At the RPBE//r2SCAN+rVV10 level, the etch step *OH + *OH → *O + H2O(g) (H2O forming from OH and a neighbouring OH; once the site has reacted with 2 HBr) on bare monoclinic HfO2(001) (1.06 nm² cell) (remark: not checked against measurements; the product is barely a minimum; the surface is metastable, as it has a lower form) shows a product desorption energy of -0.15 eV.

At the GGA-PBEsol level, Cu(i) in wurtzite GaN (net charge +1 e) shows a distance between Cu and its 3 nearest N neighbours of 1.99 Å, a force constant k of the Cu–N stretch (3 nearest N atoms) of 6.5 eV/Å², a distance between Cu and its 3 nearest Ga neighbours of 2.36 Å, a force constant k of the Cu–Ga stretch (3 nearest Ga atoms) of 5.6 eV/Å², a copper–gallium separation for the 4th to 6th closest neighbouring gallium atoms of 2.39 Å and a radial spring constant between copper and the 4th to 6th closest gallium atoms of 4.8 eV/Å².

At the PBEsol on rescaled r2SCAN geometries (VASP) level, Pb_Ru at the (111) intrinsic stacking fault in Ru (Fm-3m, No. 225) (bulk site taken as the zero of energy) (remark: not checked against measurements; the reference site may not be converged) shows a segregation energy in a hexagonally stacked layer 1.1 Å from the fault centre of 0.977 eV, a site energy at 3.2 Å from the fault center (cubic stacking) of 0.271 eV and a site energy at 5.4 Å from the fault center (cubic stacking) of -0.075 eV.

At the RPBE//rev-vdW-DF2 level, the elementary step CH3N(C)CHCN(CH)CH3* + O* → CH3N(C)CHCN(C)CH3* + OH* on Co(0001) (remark: not checked against measurements) shows a ΔEr (each adsorbed species calculated separately) of -0.05 eV.

At the HSE level, P21/c Hf0.5Zr0.5O2 with 6.25% of the cations replaced by Sc and 6.25% by Ta (stress-free, Hf14Zr14Sc2Ta2O64 SQS supercell, one configuration) (remark: not checked against measurements) shows a one third of the trace of the optical dielectric tensor of 4.42.

According to r2SCAN+rVV10, free-standing GeO2 in the rutile structure (P42/mnm, (101) slab, thickness = 6 cation layers) (1 adsorbed H2O per face in a 2×1 cell (46 Å²)) (remark: not checked against measurements) has an ECN of cation layer 1 from each surface, averaged over the two sides of 4.8, an ECN of cation layer 2 from each surface, averaged over the two sides of 6.0 and an ECN of cation layer 3 from each surface, averaged over the two sides of 6.0.

At the r2SCAN+rVV10 level, Si-doped polar orthorhombic (Pca2_1) ZrO2 with Si on 3.12% of the cation sites and uncompensated vacancies on 1.56% of the O sites (stress-free, Zr31SiO63 SQS supercell, one configuration) shows an ECN of Si of 5.2, a mean interatomic distance from Si to its bonded neighbors of 1.796 Å, an ECN of Zr of 6.6, a mean interatomic distance from Zr to its bonded neighbors of 2.142 Å, an ECN of O of 3.3 and a mean interatomic distance from O to its bonded neighbors of 2.119 Å.

According to rev-vdW-DF2, an adlayer of Me-amd on Co/Si-terminated CoSi(100) (1.56 nm² cell, Me-amd: N,N'-dimethylacetamidinate) (remark: not checked against measurements) has an average formation energy ΔE_form per adsorbed species at 0.6 adsorbates/nm², with gaseous CH4, NH3 and H2 as references of 2.39 eV, an average formation energy ΔE_form per adsorbed species at 1.3 adsorbates/nm², with gaseous CH4, NH3 and H2 as references of 2.41 eV, an average formation energy ΔE_form per adsorbed species at 1.9 adsorbates/nm², with gaseous CH4, NH3 and H2 as references of 2.44 eV, an average formation energy ΔE_form per adsorbed species at 2.6 adsorbates/nm², with gaseous CH4, NH3 and H2 as references of 2.46 eV, an average formation energy ΔE_form per adsorbed species at 3.2 adsorbates/nm², with gaseous CH4, NH3 and H2 as references of 2.73 eV and an average formation energy ΔE_form per adsorbed species at 3.8 adsorbates/nm², with gaseous CH4, NH3 and H2 as references of 2.88 eV.

According to r2SCAN+rVV10, the reaction Et* + H* → C2H6 (ligand's removal by adsorbed hydrogen; following C2H6 → Et* + H*) on clean Ir(111) (periodic surface cell, 1.02 nm²) has a transition-state Bader charge of the reacting C atom of -0.12 e and a transition-state Bader charge of the reacting H atom of 0.05 e.

According to LAK on r2SCAN geometries, an O atom (bonded to 4 Zn; 2.93 Å from the defect) at an O vacancy (charge 0; the missing O was bonded to 1 Ga and 2 Zn; nearest metals Zn at 1.6 Å, Ga at 1.6 Å, Zn at 2.2 Å, Zn at 2.6 Å and Ga at 3.3 Å) in non-crystalline In–Ga–Zn oxide with [In]:[Ga]:[Zn] = 1:3:6 (remark: such values missed their lab check; a learned potential made the glass) has an oxygen-17 quadrupolar coupling C_Q of 2.25 MHz.

At the r2SCAN on r2SCAN+rVV10 geometries level, the reaction Si-O + H2O → Si-OH + H-O of one molecule with one Si-O bond in porous organosilicate glass (SiCOH) with two methyl groups to three Si (modelled as Si27C18O45H54) (at one 1.63 Å bond picked as typical, with the attacked Si bonded to 3 O and 1 C, and the leaving O to 2 Si at an angle of 133° to the bond) (remark: not checked against measurements; the glass is a bond-switching model) shows an E(pre-reaction complex) − E(empty glass) − E(free molecule) of -0.21 eV.

At the r2SCAN+rVV10 level, a free-standing (001) film of 6 cation layers cut from θ (C2/m) Al2O3 (indexed on a 11.8 × 2.9 × 5.6 Å cell, 2×1 cell, with 1 NH3 taken up on each face per 34 Å² cell) (remark: not checked against measurements; sensitive to the arrangement of H; the k-mesh can miss a band edge) shows an EA (bulk band edge, mean of both faces) of 1.46 eV.

At the transition-state theory on rev-vdW-DF2//r2SCAN+rVV10 level, the etch step CH3F(g) → CH3 (on 1 Pt) + F (on 1 Pt) (CH3F breaking its C-F bond) on clean Pt(111) (1.07 nm^2 surface supercell) (remark: not checked against measurements; its electronic state is in doubt) shows a log10 of the rate of passing over the activation barrier in s⁻¹ per available site, gas reactant at 1 Torr, 25 °C of -22.6, a log10 of the rate of passing over the activation barrier in s⁻¹ per available site, gas reactant at 1 Torr, 250 °C of -11.5, a log10 of the rate of passing over the activation barrier in s⁻¹ per available site, gas reactant at 1 Torr, 600 °C of -5.2, a lg(k/s⁻¹) at 25 °C, reactant already adsorbed of -16.4 and a lg(k/s⁻¹) at 250 °C, reactant already adsorbed of -4.2.

At the ωB97X-D3(BJ) level, gaseous AlMeF2 (name: difluoro(methyl)aluminium) shows an Al Hirshfeld charge of 0.73 e, a total Hirshfeld charge of the methyl group of -0.13 e and a q_Hirshfeld per F atom of -0.30 e.

At the RPBE level, B2H6 on clean NiAl(110) (molecularly adsorbed at 1.08 per nm²) (remark: partly dissociated, with a bond stretched by over 18%; at best metastable, as a reacted form is lower in r2SCAN+rVV10) shows a shortest H_ads–Ni_surf bond distance of 1.56 Å.

According to r2SCAN+rVV10//rev-vdW-DF2, Co(CO)3(NO)(ads) on CoAl(110) with Al/Co termination (remark: the same calculation in rev-vdW-DF2 missed its lab check on binding energies; some starts fell apart, so it may be short-lived; the slab's lower magnetic state isn't used) has a Gibbs adsorption energy within the harmonic approximation at 200 °C and 10 Pa of -1.80 eV, a Gibbs adsorption energy within the harmonic approximation at 300 °C and 10 Pa of -1.50 eV and a Gibbs adsorption energy within the harmonic approximation at 400 °C and 10 Pa of -1.21 eV.